Calculated properties

Within HSE12s+SOC, Na2PtS2 (Immm) (remark: without LO-TO splitting) is found to have a highest optical phonon frequency at Γ of 362 cm-1.